Simulation summary

| crystal | symmetry | system | functional | remark | result |
|---|---|---|---|---|---|
| Tl4ZrS4 | C2/m | Cs substituting for Tl (4-fold site), 1 in 12 | DFT (LDA) | doubtful: it includes the strain energy of another functional's geometry | substitution energy -1.36 eV |
| NbMoWSe6 | Cm, No. 8 | - | HSE06+D3(BJ) | - | N(E) within ~0.4 eV of EF 0.275 states/eV per atom |
| melilite-type Be2Y2SiO7 | - | (1 0 0) surface plane, film 3.6 angstroms in thickness | DFT (r2SCAN) | - | theoretical energy gap 4.42 eV |
| Rb2Co2NiS4 | Fmmm, No. 69 | - | DFT-PBEsol | - | atomic volume 21.4 A^3/atom |
| monazite-type CaSO4 | P21/c | - | RS-DDH | - | theoretical widest band gap in the vicinity of the Fermi level 10.04 eV; theoretical E_gap (HOMO-LUMO) 10.04 eV |
| Ni3Sn4 | R-3m, No. 166 | (0001) surface plane, film 8.7 angstroms in thickness | DFT (LDA) | doubtful: it includes the strain energy of another functional's geometry | γ_surf 0.98 J/m2 |
| Ca2MgSe3 | Immm | (100) surface, 4.0 Å film | HISS | - | theoretical Eg (direct) 3.565 eV |
| FeCo9 | P-6m2, No. 187 | C-for-Co substitution (site 2 of 5), with 11.1% carbon | AM05 | - | N(E) within ~0.4 eV of EF 1.049 states/eV per atom; spin polarisation in the vicinity of the Fermi level -34.48 %; net spin magnetisation per cell 13.22 μB; maximum spin magnetic moment on a single atom 2.279 μB |
| ZrNbRu2 | P4/mmm, No. 123 | Mo-for-Zr substitution, substituted fraction x = 1/8 | DFT-PBEsol | - | substitution energy 1.12 eV |
| Ir2Co3 | I4/mmm, No. 139 | Pd-for-Ir substitution, substituted fraction x = 1/10 | DFT-PBEsol | - | N(E) within ~0.4 eV of EF 1.229 states/eV per atom; spin polarisation in the vicinity of the Fermi level -27.65 %; net spin magnetisation per cell 23.85 μB; maximum spin magnetic moment on a single atom 1.746 μB |
| Ti5Al11 | P4mm, No. 99 | neutral Ti on the Al site (site 1 of 7), 32 atoms/cell | DFT (r2SCAN) | - | N(E) within ~0.4 eV of EF 0.496 states/eV per atom |
| ordered Hf0.25Zr0.75P | Pm-3m, No. 221 | - | HISS | - | N(E) within ~0.4 eV of EF 0.346 states/eV per atom |
| RbNaHgF6 | P312, No. 149 | neutral missing F atom, 27 atoms/cell | DFT-PBEsol | doubtful: the average over energy may be far from the value at the Fermi level itself, and can even change the other way | N(E) within ~0.4 eV of EF 0.569 states/eV per atom |
| Au6CuSn12 | R-3 | - | hybrid DFT (HSE06) | doubtful | N(E) within ~0.4 eV of EF 0.339 states/eV per atom |
| Zr4Ti3SnO16 | Pmm2, No. 25 | - | DFT-PBEsol | - | formation energy from the elements -3.06 eV per atom |
| K9Ba9Sb8Te | P1, No. 1 | pair in the middle configuration | optB88-vdW | doubtful: it includes the strain energy of another functional's geometry | E(pair) − E(isolated defects) 0.227 eV |
| Ba2LuWO6 | Fm-3m | - | HISS | - | N(E) within ~0.2 eV of EF 0.274 states/eV per atom |
| SrTa2O6 | Pnma, No. 62 | Re-for-Ta substitution, substituted fraction x = 1/8 | DSH | doubtful: differences from other cells or methods may come from unequal k-meshes, smearings or other settings | maximum spin magnetic moment on a single atom 1.124 μB |
| Ta2NbAl9 | I4/mmm, No. 139 | Si-for-Al substitution (site 4 of 4), substituted fraction x = 1/36 | hybrid DFT (HSE06) | - | substitution energy 0.51 eV |
| Sr4ZnIn3 | P4/mmm, No. 123 | (1 1 0) surface plane, film 8.3 angstroms in thickness | SOGGA | doubtful: it includes the strain energy of another functional's geometry | γ_surf 0.63 J/m2 |
| Ti4SnPN2 | P-6m2, No. 187 | (11-20) surface plane, film 7.8 angstroms in thickness | rev-vdW-DF2 | - | vacuum work function 3.73 eV |
| LaY5P6 | C2/m, No. 12 | - | hybrid DFT (HSE06) | doubtful: it includes the strain energy of another functional's geometry | formation energy from the elements -1.83 eV per atom |
| Sc4Ir2Rh | R-3m, No. 166 | (0001) surface plane, film 7.3 angstroms in thickness | HSE12s | - | vacuum work function 2.84 eV |
| α-SrSiO3 | - | S-for-O substitution (site 4 of 5), substituted fraction x = 1/18 | r2SCAN+D3(BJ)-ATM | - | theoretical widest band gap in the vicinity of the Fermi level 4.732 eV; theoretical E_gap (HOMO-LUMO) 4.732 eV |
| theta-Al2Cu | I4/mcm | Mn substituting for Cu, 12.5% Mn | hybrid DFT (HSE06) | - | N(E) within ~0.4 eV of EF 0.298 states/eV per atom; spin polarisation in the vicinity of the Fermi level 2.34 %; net spin magnetisation per cell 3.58 μB; maximum spin magnetic moment on a single atom 3.743 μB |
| Ge2N2O | Cmc2_1, No. 36 | Au-for-Ge substitution, substituted fraction x = 1/12 | DFT (r2SCAN) | - | net spin magnetisation per cell 1 μB; maximum spin magnetic moment on a single atom 0.282 μB |
| MgPtP | Pmc2_1, No. 26 | C-for-P substitution (site 1 of 2), substituted fraction x = 1/8 | DFT (r2SCAN) | - | length of lattice vector a 3.873 angstrom; lattice constant b 8.195 angstrom; cell parameter along the c axis 6.230 angstrom; average nearest-neighbor distance at the 3-coordinate dopant site 2.206 angstrom; lattice volume change on a per-atom basis -3.223 % |
| MgHN | Ama2 | (110) surface, 7.0 Å film | HISS | - | theoretical Eg (direct) 3.976 eV |
| KOsOCl4 | C2/m, No. 12 | two-dimensional (2D) nanosheet, layer count 2 | rVV10 | - | cleavage energy 0.30 J/m2 |
| D022 VPd3 | - | Fe-for-vanadium substitution, substituted fraction x = 1/8 | PBEsol+DMFT | - | largest long-lived d-shell local moment in the paramagnetic state 2.894 μB; maximum equal-time d-shell moment 3.006 μB |
| Ca2RhNiGe2 | P-4m2, No. 115 | neutral missing Ca atom, 24-atom cell, chemical potentials of the pure elements | DFT (r2SCAN) | - | formation enthalpy 2.23 eV |
| 2H-CuAlO2 | P63/mmc | B substituting for Cu, 1 in 8 | r2SCAN0 | - | theoretical widest band gap in the vicinity of the Fermi level 2.904 eV; theoretical E_gap (HOMO-LUMO) 2.904 eV |